DFT results

(101) surface of α-cristobalite SiO$_{2}$ with 4.9 Q³ silanols per nm², reaction O-AlMeCl* + H2O → O-AlMe(OH)* + HCl (co-reactant's ligand exchange; following O-H* + AlMe2Cl → O-AlMeCl* + CH4; the grafted Al is bonded to one O and one OH of the surface), lateral cell size 1.63 nm² by transition-state theory on RPBE//r²SCAN+rVV10 (remark: r2SCAN+rVV10 missed its lab check on barriers; a higher saddle may lie on the way) => log10 of the rate constant of crossing the barrier in s⁻¹ (from the adsorbed state, 400 °C) 1.9
pristine AlN (10$\bar{1}$0) facet, C atom (bonded to 3 H and C; C-C 1.52 Å) of intact adsorbed SiH3(NiPr2), adsorbed at an areal density of 1.08/nm² by r²SCAN ΔSCF on r²SCAN+rVV10 geometries (remark: its lab check passed, but had no case like this; at best metastable, as a reacted form is lower) => core-level C 1s binding energy (from the vacuum level of the adsorbate-free surface, calibrated to one measured line) 290.10 eV
zincite (zinc monoxide), (Ag$_{Zn}$–V$_{O}$) defect complex, charge 0, spin 1/2, about Cs symmetry, nucleus: O with 4 Zn at 1.93 to 1.99 Å, 3.13 Å from the atom with the most spin by r²SCAN on HSE06 geometries (remark: this charge is never the stable one) => quadrupole coupling eQVzz/h of ¹⁷O -0.84 MHz, net spin on the atom (in its Voronoi cell) 0.036 electrons
surface-bound SiF$_{3}$I on silicon-terminated Mo$_{5}$Si$_{3}$(110) by detailed balance with unit sticking on rev-vdW-DF2 (remark: this method missed its lab check on binding energies) => log10 of the desorption rate constant in s⁻¹ (200 °C) 12.7, log10 of the desorption rate constant in s⁻¹ (300 °C) 13.2, log10 of the desorption rate constant in s⁻¹ (400 °C) 13.5
polar Pca2₁ phase of Hf$_{0.5}$Zr$_{0.5}$O$_{2}$ with 6.25 cat.% Ba and 6.25 cat.% W, fully relaxed at zero stress, one Hf$_{14}$Zr$_{14}$Ba$_{2}$W$_{2}$O$_{64}$ special quasirandom structure, uniform switching path that exchanges the polar and spacer layers by r²SCAN+rVV10 => volume per cation site (at the transition state) 34.79 Å³, computed band gap (at the transition state) 3.0 eV
W(CO)$_{6}$/Si$_{0.5}$Ge$_{0.5}$(100)-p(2×2), bare surface, buckled dimers, associative (non-dissociative) adsorption at 0.82 nm⁻² by r²SCAN+rVV10 (remark: this method missed its lab check; one random arrangement of the alloy) => adsorption energy (negative if bound) -0.52 eV
aqueous half-reaction [VO2F2]⁻ + H2O + e⁻ ⇌ [VOF2(OH)2]²⁻ by LC-ωPBE-D3(BJ)/SMD//B3LYP-D4 with no outer waters and a literature proton hydration energy (remark: the same calculation in ωB97M-V/SMD missed its lab check; the method's mean absolute error on like measurements is 0.44 V) => standard reduction potential vs SHE -0.22 V
In-Ga-Zn oxide (amorphous, 1:4:1 metal atomic ratio), In atom (neighbours O at 2.07, 2.10, 2.12, 2.13 and 2.14 Å; nearest metal Ga at 3.30 Å; 3.12 Å from the defect) at an O vacancy with one H 2.2 Å away (charge 0; as H on metal; the missing O was bonded to 3 Ga; the metals nearest to the vacant site are Ga at 1.6 Å, Ga at 1.7 Å, Ga at 2.4 Å, Ga at 3.7 Å and Ga at 3.7 Å) by r2SCAN (remark: not checked against measurements; a learned potential made the glass; this method's Ga and In couplings were 30 to 70% too small in two measured radicals; the isotropic part lacks core polarization; this form is never the stable one in HSE06) => isotropic ¹¹⁵In hyperfine coupling -19.0 MHz, principal ¹¹⁵In hyperfine value (smallest in size) -16.3 MHz, principal ¹¹⁵In hyperfine value (middle in size) -20.1 MHz, principal ¹¹⁵In hyperfine value (largest in size) -20.7 MHz
monoclinic ZrO2 [P21/c], N on O's site next to Nb on Zr's site, charge +1, spin 1/2, on the O site with 3 Zr at a mean 2.09 Å, about C1 symmetry, nucleus: Zr with 6 O at 2.06 to 2.25 Å and 1 N at 2.19 Å, 2.19 Å from the atom with the most spin by HSE06 (remark: hardly checked against measurements for such a metal; this charge is never the stable one; the isotropic part is numerically unsure by about 3 MHz; the isotropic part lacks core polarization) => isotropic ⁹¹Zr hyperfine coupling a 11.3 MHz
non-crystalline Ga-Zn oxide of metal composition Ga:Zn = 2:1, Zn atom (bonded to 3 O and 1 H; to 4 O without the defect; 1.65 Å from the defect) at an O vacancy holding one H (charge -1; as H on metal; the missing O was bonded to 2 Ga and 1 Zn; nearest metals Zn at 1.8 Å, Ga at 1.8 Å, Ga at 2.4 Å, Ga at 3.0 Å and Ga at 3.2 Å) by r2SCAN (remark: such values missed their lab check; a learned potential made the glass; it may ionize in a larger cell; metals trap two of the electrons; the sign means little, as η is near 1) => quadrupole coupling C_Q of ⁶⁷Zn 13.7 MHz, field-gradient asymmetry η 0.90
non-crystalline Ga-Zn oxide of metal composition Ga:Zn = 1:5, Zn atom (bonded to 4 O; 3.90 Å from the defect) at an O vacancy (charge +2; the missing O was bonded to 4 Zn; nearest metals Zn at 2.1 Å, Zn at 2.6 Å, Zn at 2.7 Å, Zn at 2.8 Å and Zn at 3.4 Å) by HSE06 on r²SCAN geometries (remark: such values missed their lab check; a learned potential made the glass; the sign means little, as η is near 1) => quadrupole coupling C_Q of ⁶⁷Zn -24.4 MHz
layered hexagonal (held flat) GaN with Ca on 33.3% of the cation sites and Nb on 16.7% of the cation sites, stress-free, one quasi-random Ga24Ca16Nb8N48 cell by HSE06 on r²SCAN+rVV10 geometries (remark: not checked against measurements) => energy relative to the wurtzite phase 132.1 meV per formula unit
the first transition state in the aqueous oxidation of the Si-Sb bond of Si(OH)3-SbH2 (a cluster model of antimony-doped silicon) by H2O2, 3 further explicit waters, etchant at 1 mol/L, multistep oxidation; at this point: Si-O forms and H transfer by B3LYP-D4/C-PCM => Si-Sb distance (bond to the leaving group) 2.617 Å, magnitude of the imaginary frequency 479 cm-1, Si-O distance (forming bond) 1.993 Å, angle between the forming bond and the bond to the leaving group 85 degrees
hafnium zirconate [Pc, #7], Au$_{Hf}$, polar orthorhombic phase, Hf and Zr in alternate (001) planes, charge -2, spin 1/2, about C1 symmetry, nucleus: O with 1 Zr at 2.07 Å, 1 Hf at 2.08 Å and 1 Au at 2.09 Å, 2.09 Å from the atom with the most spin by HSE06 => principal ¹⁷O hyperfine value (smallest in size) -48.7 MHz, principal ¹⁷O hyperfine value (middle in size) -49.1 MHz, principal ¹⁷O hyperfine value (largest in size) -100 MHz, core-polarization part of the isotropic ¹⁷O hyperfine coupling 13.7 MHz
iridium [Fm$\bar{3}$m, #225], cleavage through a sheet of Os on Ir sites in the (111) plane, 3.91 Os atoms/nm² (1 per 4 primitive surface cells), charge-neutral supercell, cleaved between atomic layers 2.22 Å apart by PBEsol on rescaled r²SCAN geometries (remark: not checked against measurements) => change in the rigid work of separation per Os atom (from the pure crystal's) 0.36 eV, peak traction (in rigid separation, estimated at r2SCAN's peak opening) 46.5 GPa, relative change in the peak traction (from the pure crystal's, estimated at r2SCAN's peak opening) 3.9 %
In-Ga-Zn oxide (amorphous, 2:1:2 metal atomic ratio), In atom (bonded to 6 O at 2.12 to 2.32 Å), melt-quench model no. 7, without defects by r²SCAN with semicore states (remark: such values missed their lab check, which had only other elements; a learned potential made the glass) => quadrupole coupling C_Q of ¹¹⁵In 95 MHz